We ran DD-r2SCAN on Cr substituting for Si in beta-trisilicon tetranitride (net spin moment: 1 μB for charge +1, 2 μB for charge 0) (remark: such barriers missed their lab check, and real ones can be far lower) and found that its ΔE<sub>b</sub> for h⁺ capture (Marcus), initial charge state 0 is 0.00 eV. When Si on N's site in wurtzite GaN (P63mc) (net spin 2 μB at charge +1 and 1 μB at charge 0) is calculated with DD-r2SCAN (remark: one charge is never the lowest (negative U); the same atoms are lower as another defect; such barriers missed their lab check, and real ones can be far lower), the Marcus barrier for electron capture in charge state +1 is 1.40 eV and the ΔE<sub>b</sub> for h⁺ capture (Marcus), initial charge state 0 is 0.35 eV. When the O self-interstitial in c-indium sesquioxide (net spin moment: 1 μB for charge -1, 0 μB for charge -2) is calculated with DD-r2SCAN (remark: one charge is never the lowest (negative U); the host also self-traps holes; such barriers missed their lab check, and real ones can be far lower), the ΔE<sub>b</sub> for h⁺ capture (Marcus), initial charge state -2 is 0.25 eV. We ran r2SCAN on Ag substituting for Ga in beta-gallia (Ga site with 6 O ligands, mean bond length 2.00 Å, net spin moment 0 μB when the charge is +2 and 1 μB when it is +1) (remark: one charge would lose its carrier to a band; from an extrapolated curve; such barriers missed their lab check, and real ones can be far lower) and found that its Marcus barrier for electron capture in charge state +2 is 2.40 eV.